Simulation summary

With a learned potential, harmonic, on a structure that the potential relaxed and DFT didn't, we obtain for Li2MgAu3 (P4/mmm) (element: Au) a lowest Γ-point optical phonon frequency from a machine-learned potential (negative if imaginary) of 62 1/cm, a highest Γ-point phonon frequency without LO-TO splitting (machine-learning potential) of 409 1/cm, a lowest phonon frequency at cell-doubling wavevectors from a machine-learning potential (negative if imaginary) of 33 1/cm, a largest imaginary phonon frequency from a machine-learning potential (given as negative, 0 if none) of 0 1/cm, an upper limit of the phonon spectrum predicted by an ML potential of 412 1/cm and a mean phonon frequency ⟨ω⟩ (MLIP) of 197 1/cm.

With r²SCAN+D4, we obtain for claudetite (As$_2$O$_3$) (P2$_1$/c, No. 14) a static dielectric constant κ of 7.1. Experiment gives As2O3 (senarmontite type, Fd-3m) a static permittivity of 3.3.